DFT results

Task: estimate the r2SCAN-L result for spinel titanium disulphide (+2% (110) biaxial strain).
Answer: E$_{strain}$ 4.744 meV per atom and half-trace of the in-plane stress tensor (compression negative) 2.184 GPa

Task: estimate the PBEsol result for tetragonal Nb$_{5}$Mn$_{4}$Ru (space group P4/mmm) (+3% (001) biaxial strain, out-of-plane dimension fixed).
Answer: E$_{strain}$ 41.67 meV per atom and half-trace of the in-plane stress tensor (compression negative) 15.06 GPa

Task: estimate the MACE-MPA-0 (machine-learned potential) result for La8P4Se2S (space group C2/m) (-0.8% uniaxial strain along [010]).
Answer: E$_{strain}$ 0.788 meV per atom and uniaxial tensile stress (negative in compression) -1.105 GPa

Task: estimate the PET-MAD-S 1.6 (machine-learned potential) result for CrFeH (space group Pmma) (+1.5% biaxial strain in the (100) plane).
Answer: E$_{strain}$ 4.767 meV per atom and half-trace of the in-plane stress tensor (compression negative) 6.527 GPa

Task: estimate the PET-MAD-S 1.6 (machine-learned potential) result for rhombohedral NaLi$_{3}$Au$_{4}$Br$_{8}$ (space group R-3m) (-1.2% (0001) biaxial strain).
Answer: E$_{strain}$ 0.596 meV per atom and half-trace of the in-plane stress tensor (compression negative) -0.292 GPa

Q: What does PET-OMat-S (machine-learned potential) give for orthorhombic Cu$_{3}$AsTe$_{4}$ (space group Pmn2$_{1}$) (-0.75% (001) biaxial strain)?
A: The E$_{strain}$ is 0.769 meV per atom and the half-trace of the in-plane stress tensor (compression negative) is -0.610 GPa.

Q: What does PET-MAD-S 1.6 (machine-learned potential) give for MoSiGe (space group P3212) (-1.5% biaxial strain in the (11-20) plane)?
A: The E$_{strain}$ is 8.630 meV per atom and the half-trace of the in-plane stress tensor (compression negative) is -6.681 GPa.

Task: estimate the PET-OMat-S (machine-learned potential) result for CuFeBr2I2 (space group P1) (+2% biaxial strain in the (010) plane).
Answer: E$_{strain}$ 1.311 meV per atom and half-trace of the in-plane stress tensor (compression negative) 0.275 GPa

Q: What does r2SCAN give for cubic Sc$_{4}$C$_{3}$ (space group I-43d) (-0.8% (110) biaxial strain)?
A: The E$_{strain}$ is 1.366 meV per atom and the half-trace of the in-plane stress tensor (compression negative) is -1.931 GPa.

Task: estimate the PET-OMat-S+D3(BJ) (machine-learned potential) result for trigonal ordered MoS$_{0.5}$Se$_{1.5}$ (space group P3m1) (+1.5% (0001) biaxial strain).
Answer: E$_{strain}$ 5.877 meV per atom and half-trace of the in-plane stress tensor (compression negative) 3.233 GPa

Q: What does SevenNet-0 (machine-learned potential) give for chalcopyrite MgSiAs2 (space group I-42d) (-4.5% biaxial strain in the (100) plane)?
A: The E$_{strain}$ is 19.44 meV per atom and the half-trace of the in-plane stress tensor (compression negative) is -2.862 GPa.

Q: What does PBEsol give for TiPt2Al (space group P4/mmm) (-2% biaxial strain in the (001) plane) (remark: doubtful)?
A: The E$_{strain}$ is 7.791 meV per atom.

Task: estimate the PET-OMat-S (machine-learned potential) result for tetragonal TiVO$_{4}$ (space group I-4m2) (-0.75% (001) biaxial strain).
Answer: E$_{strain}$ 1.076 meV per atom and half-trace of the in-plane stress tensor (compression negative) -1.982 GPa

Task: estimate the PBEsol result for MgHg3Se4 (space group Pc) (+2% uniaxial strain along [001], other dimensions held).
Answer: E$_{strain}$ 2.476 meV per atom and uniaxial tensile stress (negative in compression) 1.443 GPa

Q: What does PET-OMAD-S (machine-learned potential) give for orthorhombic KCNS (uniaxially strained by +1% along [100])?
A: The E$_{strain}$ is 0.119 meV per atom and the uniaxial tensile stress (negative in compression) is 0.187 GPa.

Q: What does r2SCAN+SOC give for tetragonal La$_{2}$Pd$_{4}$GaAl$_{3}$ (space group P-4m2) (uniaxially strained by -2.4% along [001]) (remark: doubtful)?
A: The E$_{strain}$ is 1.484 meV per atom.

Q: What does SevenNet-l3i5 (machine-learned potential) give for PtCo2CuRuAl5 (space group Cm) (+1.5% uniaxial strain along [010])?
A: The E$_{strain}$ is 1.445 meV per atom and the uniaxial tensile stress (negative in compression) is 2.202 GPa.

Q: What does PBEsol give for monoclinic Cu$_{4}$Ag$_{2}$PdIn$_{3}$Sn$_{2}$ (space group Pm) (uniaxially strained by +2% along [001]) (remark: doubtful)?
A: The E$_{strain}$ is 0.807 meV per atom.

Task: estimate the PET-OMat-S (machine-learned potential) result for rhombohedral Ta$_{2}$WB$_{6}$ (space group R-3m) (uniaxially strained by -1% along [11-20]).
Answer: E$_{strain}$ 1.300 meV per atom and uniaxial tensile stress (negative in compression) -4.468 GPa

Task: estimate the PBEsol result for cubic ordered PuSe$_{0.25}$S$_{0.75}$ (space group Pm-3m) (+0.8% (001) biaxial strain) (remark: doubtful).
Answer: E$_{strain}$ 1.957 meV per atom

Task: estimate the SevenNet-l3i5 (machine-learned potential) result for TiCaP2O8 (space group #12) (ε_biax = +3.6% in the (100) plane).
Answer: E$_{strain}$ 16.08 meV per atom and half-trace of the in-plane stress tensor (compression negative) 5.236 GPa

Task: estimate the EAM (force field) result for Fe9CoPt2 (space group C2/m) (+3% biaxial strain in the (001) plane).
Answer: E$_{strain}$ 22.38 meV per atom and half-trace of the in-plane stress tensor (compression negative) 9.593 GPa

Q: What does PBEsol give for tetragonal K$_{2}$HgSiTe$_{4}$ (space group I-42m) (+1.5% strain along the [001] axis, no transverse cell relaxation)?
A: The E$_{strain}$ is 1.079 meV per atom and the uniaxial tensile stress (negative in compression) is 0.739 GPa.

Task: estimate the PET-OMAD-S (machine-learned potential) result for face-centered cubic gold (+1.5% (111) biaxial strain, out-of-plane dimension fixed).
Answer: E$_{strain}$ 7.650 meV per atom and half-trace of the in-plane stress tensor (compression negative) 4.608 GPa